{"formula": "SiH2Cl adsorbate on a Sc/Si-terminated ScSi(010) slab (bulk axes c < a < b)", "xc": "rev-vdW-DF2", "remark": "some starts fell apart, so it may be short-lived", "shortest bond from adsorbate Si to surface Sc [Å]": 2.80, "shortest bond from adsorbate Cl to surface Sc [Å]": 2.54, "Si-H bond length within the adsorbate [Å]": 1.51, "Si-Cl bond length within the adsorbate [Å]": 2.28}